crystal  symmetry  system  theory  remark  result
orthorhombic NbV  Cmmm, no. 65  under biaxial strain of +2.4% in the (010) plane, other dimensions fixed  PBE  -  density of states within about 0.2 eV of the Fermi level 1.794 states/eV per atom; mean Fermi velocity 3.683 10⁵ m/s; energy relative to the unstrained cell 19.83 meV/atom; mean in-plane stress, positive in tension 7.909 GPa
γ-Y2Si2O7  -  -0.75% (001) biaxial strain  PBEsol  -  electron effective mass 0.51 m_e
monoclinic Ga5AlNAs5  Pm, no. 6  -  HSEsol  doubtful: the step to a band edge, which was taken from another method's bands, may not hold here  computed band gap 0.00 eV
monoclinic ordered Hf0.5Zr0.5O2  P21, no. 4  -1.2% (001) biaxial strain  PBE0@PBE  -  computed band gap 6.44 eV